DFT results

RPBE at r2SCAN's lattice run on cubic diamond (C), (S_C + S_C) complex, charge 0, C2h but nearly D3d symmetry finished: sulfur–sulfur bond distance in the defect centre = 1.645 Å